Computed values

- one H atom on free-standing monolayer h-BN with a divacancy: r2SCAN+rVV10 (remark: r2SCAN+rVV10 missed the one such barrier measured) energy relative to the free atom (at the transition state for passing through) -5.02 eV, energy relative to ½ H2 (at the transition state for passing through) -2.69 eV, energy relative to an adatom on the pristine sheet (at the transition state for passing through) -4.94 eV
- Si(100)-(2×1), with one NH2 and one H on each dimer, and every NH2 on the same side of the row, Hf atom (in C9H24HfN3; bonded to 3 N, and to 2 N of the surface) of the adsorbed product of the step N-H* + Hf(NEtMe)4 → N-Hf(NEtMe)3* + HNEtMe, coverage 0.85 per nm²: r2SCAN on r2SCAN+rVV10 geometries (remark: the product may have lower forms; less sure, as electrons probably drifted into a level that the hole pulls down) Bader charge of Hf (with the core hole, counting its charge) 2.38 e, adsorbate's gain of Bader electrons with the core hole (which overstates the charge transfer) 0.32
- ferroelectric LiNbO3 in R3c, In on Nb's site: HSE06 distance from the In atom to its nearest neighbour, O (charge +1) 2.01 Å, displacement of the In atom from the lattice site (charge +1) 0.61 Å, distance from the In atom to its nearest neighbour, O (charge -2) 2.08 Å, displacement of the In atom from the lattice site (charge -2) 0.06 Å
- gaseous GeCl(NMe2), name: chloro(dimethylamido)germanium: binary-encounter-Bethe (BEB) theory on Hartree-Fock orbitals with an ωB97M-V threshold (remark: not checked against measurements) peak total electron-impact ionization cross section 14.3 Å², electron energy at the peak of the ionization cross section 70 eV
- short-circuited metal-ferroelectric-metal capacitor of P4mm BaTiO3(001) with SrO-terminated SrRuO3(001) as the metal, 17 cation planes thick, ending in TiO2, cubic perovskite SrRuO3 strained to fit the film, abrupt single-domain model, with Al in place of all the outermost cations at its top interface, polarized toward the top interface, reached by spontaneous reversal from the opposite polarity: TASK on r2SCAN+rVV10 geometries (remark: the same calculation in HSE06 missed its lab check; sensitive to spin) electron barrier (interface that the polarization points away from) 1.62 eV, electron barrier (interface that the polarization points toward) 1.67 eV, hole barrier (interface that the polarization points away from) 1.00 eV, hole barrier (interface that the polarization points toward) 0.96 eV
- clean molybdenum (110) surface, bis(tert-butylimido)bis(dimethylamido)molybdenum adsorbed on a full inhibitor layer of butylphosphonic acid (bound by BuPO3H2 → PC4H10O3* + ½ H2; 5.9 per nm²), less one molecule per cell,, 1.54 nm² supercell, gas pressure 10 Pa: transition-state theory on optB88-vdW//r2SCAN+rVV10 (remark: not checked against measurements; the reference layer relaxed to a lower form; with estimated vibrations) log10 of the equilibrium fractional coverage by the intact molecule, ignoring reactions (250 °C) -7.9
- low-density amorphous structure of InGaZnO4 at 5.53 grams per cubic centimetre, O atom (bonded to 2 In and 2 Zn at 2.03 to 2.19 Å), pristine, quenched model 7: LAK on r2SCAN geometries (remark: such values missed their lab check; a learned potential made the glass) quadrupole coupling C_Q of ¹⁷O -3.41 MHz
- alpha-gallium oxide in R-3c, rhombohedral, bismuth-for-gallium substitution, chemical potentials referenced to the elemental phases: rev-vdW-DF2 with HSE06 band edges (remark: not checked against measurements) formation energy with Fermi level in mid gap 3.92 eV, most stable charge with Fermi level in mid gap 1 e
- the gas-phase dissociation ZnCl(OAc)⁻ → ZnCl⁻ + OAc: ωB97M-V//ωB97X-D3(BJ) (remark: not checked against measurements) dissociation energy at 0 K 3.08 eV
- 4H-silicon carbide, selenium-for-carbon substitution, hexagonal C site, spin moment 0 μB in charge state +2 and 1 μB in charge state +1: HSE06 (remark: from an extrapolated curve; such barriers missed their lab check, and real ones can be far lower) classical capture barrier from the configuration-coordinate curves (electron capture at charge +2) 0.04 eV, Marcus capture barrier (electron capture at charge +2) 0.01 eV, Marcus capture barrier (hole capture at charge +1) 1.98 eV
- elementary step *SiCl2I2 → *SiCl2I + *I on tetragonal-phase MoSi2(110) with mixed Mo/Si termination: optB88-vdW//rev-vdW-DF2 (remark: the same calculation in rev-vdW-DF2 missed its lab check; the barrier may be too low, as DFT didn't follow the whole path) activation barrier from the adsorbed reactant 0.27 eV, energy of the transition state relative to the gas-phase reactant -2.52 eV
- aqueous cleavage of the Si-Si bond of Si(AsH2)(SiH3)(OH)-SiH3 (a cluster model of silicon with arsenic) by HF, 3 additional explicit water molecules, 1 M etchant, associative pathway, not the lowest path found: r2SCAN-D4/SMD//B3LYP-D4 (remark: this method missed its lab check) Gibbs energy barrier at 25 °C (largest rise from the reactants or any minimum reached first) 96.6 kJ/mol
- substrate-free cubic CeO2 film (Fm-3m fluorite phase, (100) orientation, 6 cation layers), adsorbate density 4 H2O/29 Å² on each face: r2SCAN+rVV10 (remark: not checked against measurements) mean cation Bader charge in cation layer 1 (counted from the surface, mean of both faces) 2.43 e, mean cation Bader charge in cation layer 2 (counted from the surface, mean of both faces) 2.38 e, mean cation Bader charge in cation layer 3 (counted from the surface, mean of both faces) 2.38 e
- *HCN → *CH + *N on CN*-precovered Rh(111), 2.0 CN* nm⁻², A = 1.01 nm²: optB88-vdW//rev-vdW-DF2 (remark: not checked against measurements) reaction energy (each species adsorbed separately) -0.63 eV
- SO⁻ formation by electron attachment to gas-phase SOCl with loss of a neutral chlorine atom: ωB97M-V//ωB97X-D3(BJ) (remark: not checked against measurements) thermochemical threshold energy at 0 K 1.25 eV
- the reaction CH3O* → HCHO* + H* on Si-terminated NbSi2(10-12): rev-vdW-DF2 (remark: not checked against measurements; the surface itself rearranges) reaction energy (each species adsorbed separately) 0.26 eV